DFT results

When a Fe1 Hf2 Pt1 Sb2(110) slab (space group No. 122) (film 6.6 angstroms in thickness) is calculated with PBEsol, the net spin moment is 0.1 μ_B/atom.

We ran rVV10 on Ag1 O5 Se2 (space group No. 2) and found that its lattice parameter along the a axis is 5.650 Å, its unit-cell edge length b is 6.805 Å and its lattice parameter c is 7.491 Å.

When an Al1 Ga3 In1 P5(010) slab (space group No. 8) (film 7.8 angstroms in thickness) is calculated with PET-OMat-S (machine-learned potential), the γ_surf is 0.7 J m-2.

When Ag1 Au3 In5 (space group No. 119) is calculated with PET-OMat-S (machine-learned potential), the mean atomic volume is 24 Å^3/atom.